1. reaction AlH2(AsH3)(g) + e⁻ → AlH2⁻(g) + AsH3(g): CCSD(T)//ωB97X-D3(BJ) (remark: not checked against measurements) thermochemical threshold energy at 0 K -0.69 eV
2. dissociative electron ionisation of an isolated BCl(PH3) molecule into B(PH3)⁺, atomic chlorine and 2 outgoing electrons: r²SCAN-D4//ωB97X-D3(BJ) (remark: not checked against measurements; a ground state's spin is unsure; the neutral has a lower form) thermochemical threshold energy at 0 K 11.78 eV
3. gas-phase dissociative ionization e⁻ + Ge(OEt) → Ge⁺ + OEt + 2 e⁻: PBE0-D3(BJ)//ωB97X-D3(BJ) (remark: not checked against measurements; a structure keeps a stray imaginary mode) thermochemical threshold energy at 0 K 11.36 eV
4. reaction AsO2(OH)(g) + e⁻ → AsO2⁻(g) + OH(g): CCSD(T)//ωB97X-D3(BJ) (remark: not checked against measurements) thermochemical threshold energy at 0 K -0.28 eV
5. process e⁻ + Cu(NH2) → Cu⁻ + NH2 (DEA, gas phase): B2GP-PLYP-D3(BJ)//ωB97X-D3(BJ) (remark: not checked against measurements) thermochemical threshold energy at 0 K 1.48 eV
6. the gas-phase dissociative ionization e⁻ + MoHCl4 → MoHCl3⁺ + Cl + 2 e⁻: r²SCAN-D4//ωB97X-D3(BJ) (remark: not checked against measurements) thermochemical threshold energy at 0 K 11.27 eV
7. dissociative electron ionisation of an isolated Rh(O)H molecule into RhH⁺, atomic oxygen and 2 outgoing electrons: ωB97M-V//ωB97X-D3(BJ) (remark: not checked against measurements; unsure, as CCSD(T) disagrees) thermochemical threshold energy at 0 K 11.77 eV
8. gas-phase dissociative electron attachment e⁻ + Zr(OMe)4(OH2) → Zr(OMe)4⁻ + H2O: ωB97M-V//ωB97X-D3(BJ) (remark: not checked against measurements) thermochemical threshold energy at 0 K 0.93 eV
9. the gas-phase dissociative electron attachment e⁻ + CoCl2(NH2) → CoCl(NH2) + Cl⁻: ωB97M-V//ωB97X-D3(BJ) (remark: not checked against measurements) thermochemical threshold energy at 0 K -1.46 eV
10. dissociative electron ionisation of an isolated PH2(NH2) molecule into PH(NH2)⁺, atomic hydrogen and 2 outgoing electrons: r²SCAN-D4//ωB97X-D3(BJ) (remark: not checked against measurements) thermochemical threshold energy at 0 K 10.59 eV
11. gas-phase dissociative ionization e⁻ + Zr(NEtMe)2 → Zr(NEtMe)⁺ (rearranged) + NEtMe + 2 e⁻: ωB97M-V//ωB97X-D3(BJ) (remark: not checked against measurements; a ground state's spin is unsure; spin-contaminated) thermochemical threshold energy at 0 K 9.43 eV
12. the gas-phase dissociative ionization e⁻ + SrBr → Sr⁺ + Br + 2 e⁻: B2GP-PLYP-D3(BJ)//ωB97X-D3(BJ) (remark: not checked against measurements) thermochemical threshold energy at 0 K 9.38 eV
13. gas-phase dissociative electron attachment e⁻ + AsCl2(NHtBu) → AsCl(NHtBu)⁻ + Cl: r²SCAN-D4//ωB97X-D3(BJ) (remark: not checked against measurements) thermochemical threshold energy at 0 K 2.02 eV
14. Br⁻ production by DEA to gas-phase TiClBr2 with TiClBr as the neutral fragment: B2GP-PLYP-D3(BJ)//ωB97X-D3(BJ) (remark: not checked against measurements) thermochemical threshold energy at 0 K 0.59 eV
15. gas-phase dissociative ionization e⁻ + MoO2Cl2(OMe2) → MoO2Cl2 + Me2O⁺ + 2 e⁻: B2GP-PLYP-D3(BJ)//ωB97X-D3(BJ) (remark: not checked against measurements) thermochemical threshold energy at 0 K 10.36 eV
16. gas-phase dissociative electron attachment e⁻ + BMe(NEtMe) → BMe + NEtMe⁻: CCSD(T)//ωB97X-D3(BJ) (remark: not checked against measurements) thermochemical threshold energy at 0 K 3.41 eV
17. the gas-phase dissociative ionization e⁻ + TeMe(NCO) → TeMe⁺ + NCO + 2 e⁻: CCSD(T)//ωB97X-D3(BJ) (remark: not checked against measurements) thermochemical threshold energy at 0 K 10.92 eV
18. Br⁻ production by DEA to gas-phase CF2BrCF2Br with CF2BrCF2 as the neutral fragment, parent molecule: 1,2-dibromotetrafluoroethane: ωB97M-V//ωB97X-D3(BJ) (remark: not checked against measurements) thermochemical threshold energy at 0 K -0.41 eV
19. gas-phase dissociative ionization e⁻ + n-C4F9 → n-C3F7 + CF2⁺ + 2 e⁻, parent molecule: nonafluorobutyl radical: r²SCAN-D4//ωB97X-D3(BJ) (remark: not checked against measurements) thermochemical threshold energy at 0 K 13.38 eV
20. dissociative electron attachment to gas-phase Si(SiH3)F3 yielding Si(SiH3)F2⁻ + F: ωB97M-V//ωB97X-D3(BJ) (remark: not checked against measurements) thermochemical threshold energy at 0 K 4.77 eV
21. gas-phase dissociative ionization e⁻ + SiI(OMe) → Si(OMe) + I⁺ + 2 e⁻: CCSD(T)//ωB97X-D3(BJ) (remark: not checked against measurements) thermochemical threshold energy at 0 K 13.34 eV
22. gas-phase ion-pair formation e⁻ + Se(vinyl)Cl → Se(vinyl)⁺ (rearranged) + Cl⁻ + e⁻: B2GP-PLYP-D3(BJ)//ωB97X-D3(BJ) (remark: not checked against measurements; a ground state's spin is unsure) thermochemical threshold energy at 0 K 7.42 eV
23. the gas-phase ion-pair formation e⁻ + RhS → Rh⁺ + S⁻ + e⁻: r²SCAN-D4//ωB97X-D3(BJ) (remark: not checked against measurements; an atom's spin-orbit lowering may be too small) thermochemical threshold energy at 0 K 9.38 eV
24. gas-phase ion-pair formation e⁻ + TiCl3(NEt2) → TiCl2(NEt2)⁺ (rearranged) + Cl⁻ + e⁻: PBE0-D3(BJ)//ωB97X-D3(BJ) (remark: not checked against measurements) thermochemical threshold energy at 0 K 7.83 eV
25. gas-phase ion-pair formation e⁻ + Zn(OH)(dmap) → Zn(OH)⁻ + dmap⁺ (rearranged) + e⁻, dmap: 1-dimethylamino-2-propoxo: r²SCAN-D4//ωB97X-D3(BJ) (remark: not checked against measurements) thermochemical threshold energy at 0 K 7.57 eV
26. Br⁻ production by DEA to gas-phase SiHF2Br with SiHF2 as the neutral fragment: r²SCAN-D4//ωB97X-D3(BJ) (remark: not checked against measurements) thermochemical threshold energy at 0 K 0.84 eV
27. the gas-phase ion-pair formation e⁻ + Ge(OMe)2 → Ge(OMe)⁺ + OCH3⁻ + e⁻: CCSD(T)//ωB97X-D3(BJ) (remark: not checked against measurements) thermochemical threshold energy at 0 K 8.96 eV
28. Br⁻ production by DEA to gas-phase SnFBr3 with SnFBr2 as the neutral fragment: r²SCAN-D4//ωB97X-D3(BJ) (remark: not checked against measurements) thermochemical threshold energy at 0 K -0.39 eV
29. the gas-phase dissociative ionization e⁻ + MoCl2(NMe2) → MoCl(NMe2)⁺ + Cl + 2 e⁻: CCSD(T)//ωB97X-D3(BJ) (remark: not checked against measurements) thermochemical threshold energy at 0 K 11.17 eV
30. dissociative ionization of gaseous CF3CH2CF3 into CF3CHCF3 + H⁺ + 2 e⁻ by electron impact, parent molecule: 1,1,1,3,3,3-hexafluoropropane: B2GP-PLYP-D3(BJ)//ωB97X-D3(BJ) (remark: this method's mean absolute error is over its lab check's limit) thermochemical threshold energy at 0 K 17.98 eV
31. gas-phase dissociative ionization e⁻ + Ru(chd) → Ru⁺ + chd + 2 e⁻, chd: 1,3-cyclohexadiene: ωB97M-V//ωB97X-D3(BJ) (remark: not checked against measurements; unsure, as CCSD(T) disagrees; an atom's spin-orbit lowering may be too small) thermochemical threshold energy at 0 K 9.14 eV
32. gas-phase dissociative electron attachment e⁻ + SeMe(CF3) → Se(CF3)⁻ + CH3: PBE0-D3(BJ)//ωB97X-D3(BJ) (remark: not checked against measurements) thermochemical threshold energy at 0 K -0.06 eV